* Pd3AgSe6 [R3], neutral Ag-on-Pd antisite (site 1 of 3), 40-atom cell, from the pure elements: vdW-DF-C09 (remark: doubtful: it includes the strain energy of another functional's geometry) defect formation energy 1.04 eV
* (001) BaRh4Sn6 surface [I-42m], t_film = 9.6 Å: vdW-DF3-opt2 density of states within about 0.2 eV of the Fermi level 0.580 states/eV per atom